* RhCl(PF3)2* → RhCl(PF3)* + PF3* on Rh(211) precovered with 7.9 O atoms/nm², lateral cell area: 1.78 nm²: harmonic transition-state theory on r2SCAN+rVV10//rev-vdW-DF2 (remark: the same calculation in rev-vdW-DF2 missed its lab check on clean surfaces' barriers; the barrier may be far too high, as the path may not begin at the reactant's lowest pose; the layer rearranges into a higher form than its reference, and a lower one may exist; the slab's lower magnetic state isn't used; may be too fast, as any rise to the separated fragments isn't counted) decadic logarithm of the reactive sticking coefficient at 300 °C in the absence of blocking by the layer 0.0
* a-InGaO (In:Ga = 1:1), Ga atom (bonded to 4 O at 1.84 to 1.89 Å), non-defective cell, melt-quench realization 6: r²SCAN (remark: such values missed their lab check; a learned potential made the glass) ⁷¹Ga NMR quadrupolar coupling parameter C_Q 17.5 MHz, η (EFG) 0.50
* hexagonal La2O3 [P-3m1], Al on La's site next to Al on La's site, charge 0, atom: O with 2 Al at 1.81 to 1.86 Å and 2 La at 2.56 to 2.57 Å, 1.8 Å from the defect: HSE06 ΔSCF on r2SCAN geometries (remark: such values missed their lab check) O 1s BE shift referenced to the same crystallographic site in the pristine host 1.33 eV, O 1s BE shift referenced to the mean over O sites in the pristine host 1.46 eV
* the reaction RuCp2* → Ru(Cp)* + (Cp)* on Ru(10-15) precovered with 1.8 (Cp) per nm², 1.69 nm² cell: harmonic transition-state theory on r2SCAN+rVV10//rev-vdW-DF2 (remark: the same calculation in rev-vdW-DF2 missed its lab check on clean surfaces' barriers; an adsorbate's ring lies on the surface, and has nearly left its metal; may be too fast, as any rise to the separated fragments isn't counted) log10(kf/s⁻¹) at 200 °C 11.1, log10(kf/s⁻¹) at 300 °C 11.5, log10(kf/s⁻¹) at 400 °C 11.8
* α-cristobalite SiO2(101) with 4.9 single silanols per nm², band of the rock of CH3 bonded to N (mixed with the antisymmetric deformation of CH3 bonded to N; the highest in wavenumber of 3 such; 3 modes per cell) at the reacting site after the step Mg-O-H* + Hf(NMe2)4 → Mg-O-Hf(NMe2)3* + HNMe2 (earlier: MgCp2 binds at O-H and loses Cp as CpH, then H2O replaces the grafted group's Cp with OH, releasing CpH), 1.6 nm² cell: PBEsol (remark: such values missed their lab check in r2SCAN+rVV10; the product may have lower forms) intensity-weighted mean harmonic frequency 1229 cm-1
* the reaction Al(CH3)2Cl* → Al(CH3)2* + Cl* on Al/Rh-terminated RhAl(110) precovered with 11.9 F per nm², 1.01 nm² cell: harmonic transition-state theory on r2SCAN+rVV10//rev-vdW-DF2 (remark: the same calculation in rev-vdW-DF2 missed its lab check on clean surfaces' barriers; the layer has a lower arrangement that the search missed; the surface itself rearranges; may include a further rebuilding of the surface; any barrier to entering the layer is left out; may be too fast, as any rise to the separated fragments isn't counted) decadic logarithm of the reactive sticking coefficient at 300 °C in the absence of blocking by the layer 0.0
* 4H-carborundum [#186], V_Si–N_C pair, C_h–Si_k site pair, total magnetization 1 μ_B (q = -2) and 0 μ_B (q = -3): DD-r2SCAN ΔQ (-2/-3) 0.76 amu^½ Å, maximum ionic displacement between the -2 and -3 charge states 0.07 Å
* the transition state of the gas-phase ligand exchange InCl3 + SiH2I2 → InCl2I + SiH2ClI, singlet path: ωB97X-D3(BJ) In···Cl separation in the bond undergoing cleavage 2.49 Å, Mayer bond order for the In-Cl bond being cleaved 0.52, Si···I separation in the bond undergoing cleavage 2.75 Å, Mayer bond order for the Si-I bond being cleaved 0.64, In···I separation in the nascent bond 2.69 Å, Mayer bond order (MBO) of the In–I bond being formed 0.70
* one C atom on isolated single-layer graphene with a 6-atom vacancy of one ring, in the landing configuration: r2SCAN+rVV10 guest–midplane distance 0.00 Å, partial charge on C (Bader) -0.03 e, site-projected magnetic moment of C inside its PAW sphere 0.74 μB, shortest distance from the guest C to the sheet's C 1.46 Å, maximum atomic displacement in the sheet 0.25 Å, net spin magnetisation 2 μB
* amorphous Al2O3 bearing 7.2 fluorine atoms per square nanometer, surface Al atom (bonded to 2 F and 2 O, and to N of the adsorbate; 0.8 Å below the adsorbate-free surface's top heavy atom) beside intact adsorbed SiMe2(NMe2)2, surface coverage 0.90 nm⁻²: r2SCAN+rVV10 (remark: one small patch, and a learned potential made the glass; the surface is metastable, as it has a lower form) minimum Al–F bond length 1.69 Å, d_max(Al–F) 1.77 Å, minimum Al–O bond length 1.80 Å, d_max(Al–O) 1.92 Å, surface–adsorbate Al–N bond length 2.22 Å
* luzonite Ga0.75Al0.25As [#215], point defect Ru_Al, ordered alloy: r2SCAN with HSE06 band edges ZPL energy for electron capture by the +1 charge state 0.84 eV
* gaseous Ti(NHMe)(NMe2)2, name: bis(dimethylamido)(methylamido)titanium: ωB97M-V//ωB97X-D3(BJ) (remark: not checked against measurements) IP_ad 5.83 eV
* titanium monocarbide [#225], antimony impurity atoms dissolved, element-rich limits at μi = μi(pure element) or where a vacancy formation energy reaches zero, other compounds neglected: RPBE on r2SCAN geometries (remark: not checked against measurements) equilibrium Ea for interstitial diffusion from the ground-state site, Ti-rich 8.28 eV, equilibrium Ea for interstitial diffusion from the ground-state site, C-rich 8.78 eV
* amorphous silicon oxycarbide with 9% C and without H, containing one interstitial Y atom, charge state q = +3, electron chemical potential at midgap, average over the cells' most stable sites: r2SCAN+rVV10 on r2SCAN geometries (remark: not checked against measurements; the glass is a bond-switching model) heat of solution relative to bulk Y -0.33 eV, solution energy relative to an isolated Y atom -4.66 eV
* β-Ga2O3 (C2/m) containing B_Ga defects at 6.3×10²⁰ cm⁻³ (1.67% of all Ga sites), periodically repeated neutral dopants, site with 4 O neighbors and point symmetry m, r2SCAN lattice constants of the pristine host, no SOC: r²SCAN (remark: not checked against measurements; another form is close in energy, and other methods may prefer it) number of mobile carriers per dopant in the bands of the host 0.00
* aqueous reaction of HF with Si(NH2)2(OH)–NHSiH3 (a molecular model of silicon nitride) to cleave the Si–N linkage, no additional explicit waters, 1 M etchant, associative alternative to the lowest path found: r2SCAN-D4/SMD//B3LYP-D4 (remark: this method missed its lab check; ωB97M-V's Si-N barriers are far below those from measured etch rates) overall free-energy barrier ΔG‡ (25 °C, largest climb from the reactants or any earlier minimum) 122.9 kJ mol⁻¹
* pristine GaN(10-10), surface Ga atom (bonded to 3 N, and to Cl of the adsorbate; 0.1 Å below the adsorbate-free surface's top heavy atom) beside reacted AlCl3 (split into AlCl2 (on Ga and N) and Cl (on Ga)), surface coverage 1.01 nm⁻²: r2SCAN ΔSCF on r2SCAN+rVV10 geometries (remark: its lab check passed, but had no case like this; other products may be lower) Ga 2p3/2 core-level shift with respect to the substrate line 1.01 eV, initial-state component of the Ga 2p3/2 binding energy shift with respect to the substrate line 0.92 eV, Ga 2p3/2 final-state shift vs. the substrate line 0.09 eV
* reaction of Ta(CH3O)4(NH2) with NH3 to form Ta(CH3O)3(NH2)2 and CH3OH in the gas phase: PW6B95-D3(BJ)//ωB97X-D3(BJ) (remark: the same calculation in ωB97M-V missed its lab check on transition metals' reaction enthalpies) ΔHr(T = 298 K) 51.0 kJ mol⁻¹
* an extra Pt atom in amorphous Ta36Si14N50, relaxed from the largest voids, mean over sites: PBEsol on r2SCAN geometries (remark: the same calculation in r2SCAN missed its lab check; a learned potential made the glass; the glass settled further at some sites; an estimate, as the glass settled further at some sites; single hops understate the barrier to diffusion) solution energy at the saddle point of the lowest-barrier hop, relative to bulk Pt 1.38 eV
* substitutional nitrogen on the oxygen site in the vicinity of the polar-face 4H-SiC/SiO2 interface, 0.9 Å into the amorphous SiO2 from interface 1, the Si face, (0001), of 4H-SiC against SiO2, at a site bonded to 2 Si, Fermi level at the VBM of 4H-SiC, against N2 molecules and O2 molecules: HISS (remark: one site in one model; its rebonding leaves an atom further out short of a bond; not checked against measurements) defect formation energy in charge state +1 5.30 eV
* a-GaZnO (Ga:Zn = 1:5), Zn atom (bonded to 4 O; 3.19 Å from the defect) at interstitial H (charge -1; as H on metal; nearest metals Zn at 1.7 Å, Zn at 1.7 Å, Ga at 2.9 Å, Zn at 3.2 Å and Zn at 3.2 Å): r²SCAN (remark: such values missed their lab check; a learned potential made the glass; usually not the lowest form at this charge) zinc-67 quadrupolar coupling C_Q 22.3 MHz, η (EFG) 0.32
* bare tetragonal SrTiO3(001), TiO2-ended, ordered monolayer of the sulfonic acid C8H18O3S (R-SO3H → RSO3* + H*, R = octyl, H* on a surface anion): optB88-vdW on rev-vdW-DF2 geometries (remark: this kind of calculation missed its lab check) molecular areal density of lowest energy per molecule (candidates 2.2, 3.3 and 4.95) 3.30 molecules/nm²
* a-InGaO (In:Ga = 3:1), O atom (of a hydroxyl; neighbours In at 2.13 Å (which has 6 O), Ga at 2.20 Å (5 O), In at 2.25 Å (6 O); H at 0.974 Å; 0.97 Å from the defect) at interstitial H (charge +1; as a hydroxyl; nearest metals Ga at 2.2 Å, In at 2.6 Å, In at 2.6 Å, In at 2.7 Å and In at 2.7 Å): r2SCAN with half a core hole (remark: such values missed their lab check; a learned potential made the glass) defect-induced shift of the same atom's O K-edge onset 2.21 eV, E_centroid(with defect) − E_centroid(without defect) for the same atom's O K-edge absorption 1.61 eV
* ordered Hf0.5Zr0.5O2 [#7], W_Hf–Al_Zr pair, polar orthorhombic phase, Hf and Zr in alternate (001) planes, charge -1, spin 1, about C1 symmetry, nucleus: W with 7 O at 2.02 to 2.27 Å, part of the defect and with the most spin: HSE06 net unpaired spin inside the atomic Voronoi polyhedron 1.524 electrons, s-orbital spin population in the atom's PAW sphere 0.071 electrons, l = 1 component of the spin population in the atom's PAW sphere 0.005 electrons, atomic d spin population ρd (PAW sphere) 1.456 electrons, atomic f spin population ρf (PAW sphere) 0.001 electrons
* gas-phase dissociative electron attachment e⁻ + Hf(MeCp)Me → HfMe + MeCp⁻: CCSD(T)//ωB97X-D3(BJ) (remark: not checked against measurements) 0 K thermochemical limit for the reaction 2.64 eV
* a-HfO2 terminated by OH at an areal density of 6.7 nm⁻², band of the O-H stretch of OH bonded to two Hf (the higher in wavenumber of 2 such; one mode per cell) at the reacting site after the step O-HfCl3* + H2O → O-HfCl2(OH)* + HCl (earlier: HfCl4 binds at O-H and loses Cl as HCl), A_cell = 1.2 nm²: PBEsol (remark: not checked against measurements; one small patch, and a learned potential made the glass; the product may have lower forms; rough, from few k-points) integrated IR absorption intensity per cell, summed over both in-plane polarisations 120 km/mol
* Ge(111), with one H on each top Ge atom, etch step (*Ge)GeBr3 + H2O(g) → *GeH + GeBr3(OH)(g) (H2O breaking the last Ge-Ge back bond), 1.25 nm² cell: r2SCAN+rVV10 (remark: its k-points omit Γ, so the gap may be too wide) energy of the highest occupied state of the initial slab, referenced to vacuum -5.28 eV, slab LUMO energy vs. vacuum before the reaction step -3.79 eV, position of the slab's highest occupied electronic level after the step and loss of any gaseous product (vacuum level set to zero) -4.69 eV
* In2O3 with an amorphous structure, O atom (neighbours In at 2.08 Å (which has 5 O), In at 2.20 Å (6 O), In at 2.29 Å (5 O), In at 2.45 Å (6 O); 2.32 Å from the defect) at an O vacancy (charge +2; the missing O was bonded to 4 In; nearest metals In at 2.5 Å, In at 2.5 Å, In at 2.5 Å, In at 2.7 Å and In at 3.5 Å), broadened by 1 eV, energy scale aligned to the experimental peak of ZnO: r2SCAN with a full core hole (remark: such values missed their lab check; a learned potential made the glass) photon energy at which the O K-edge absorption cross section first reaches 0.25 Mb 530.67 eV, O K-edge absorption centroid position in the 528–548 eV window 538.03 eV, photon energy of the 1st of 3 absorption maxima at the oxygen K edge 532.1 eV, O K-edge NEXAFS peak energy (2nd peak out of 3) 538.0 eV, energy of the 3rd of 3 peaks in the O K-edge XAS spectrum 545.5 eV
* CCHCHC(ads) on hex. MoSi2(10-11) (Si-term.): rev-vdW-DF2 adsorbate net charge from Bader charge analysis -3.25 e, adsorbate-induced work function change, one adsorbate per 1.07 nm² -0.49 eV, top harmonic vibrational frequency of the adsorbed species 3071 cm-1
* dissociation of adsorbed CH2OH into adsorbed HCHO and adsorbed H on the Si-terminated (021) surface of ZrSi2 (c < a < b setting): optB88-vdW//rev-vdW-DF2 (remark: not checked against measurements) ΔrE for separately adsorbed species -0.46 eV
* Si2H6* → SiH3SiH2* + H* on Ir(111) with 2.5 nm⁻² of preadsorbed N,N'-dimethylacetamidinate, 1.61 nm² cell, Me-amd: N,N'-dimethylacetamidinate: harmonic transition-state theory on RPBE//rev-vdW-DF2 (remark: a bond is so stretched that an adsorbate may be little more than its pieces; the saddle is mainly another motion than the bond's breaking; further bonds break past the saddle) log10 of the reverse rate coefficient in s⁻¹ per surface site at 300 °C, for unit coverages of the reacting species -6.6
* tantalum metal [#229], S–vacancy complex, sulfur uptake from H2S with H2 evolution, at a site bordered by 5 Ta, counting the cost of creating the vacancy: PBEsol on rescaled r2SCAN geometries (remark: not checked against measurements) heat of solution without zero-point correction 0.28 eV, solution energy with zero-point vibrational energy (ZPVE) evaluated at the r2SCAN level 0.18 eV